First-principles data

trigonal tin(II) telluride (No. 164), neutral fluorine interstitial defect, 36-atom cell, Te-rich by DFT (PBEsol) (remark: doubtful) -> defect formation energy -2.5 eV
GeSbTe3, nanosheet by HISS -> density of electronic states g(E) within roughly 0.4 eV on either side of the Fermi level 0.414 states/eV per atom
cubic CrNb (No. 221), (110) surface, 8.7 Å film by DFT (LDA) -> electron work function 4.4 eV
trigonal Hf5Si3 (No. 162), hafnium-site lanthanum (15-fold site), 1 in 30 by hybrid DFT (HSE06) -> density of electronic states g(E) within roughly 0.4 eV on either side of the Fermi level 0.367 states/eV per atom
tetragonal PtRu (No. 129) by BEEF-vdW (remark: doubtful: it includes the strain energy of another functional's geometry) -> formation energy 0.0 eV atom⁻¹
Hf2TaS5Te (P3m1), neutral Hf-on-Ta antisite, 36-atom cell by DFT (r2SCAN) (remark: doubtful) -> density of electronic states g(E) within roughly 0.4 eV on either side of the Fermi level 0.304 states/eV per atom
orthorhombic BaCl2O6 (No. 43), (010) surface, 10.0 Å film by DFT (PBEsol) -> VBM depth below vacuum 7.2 eV
monoclinic ordered Cd0.4Zn0.6S0.2Se0.8 (No. 5), neutral zinc antisite on the cadmium site, 40-atom cell by hybrid DFT (HSE06) -> calculated widest band gap in the vicinity of the Fermi level 2.046 eV, calculated electronic gap between occupied and empty levels 2.046 eV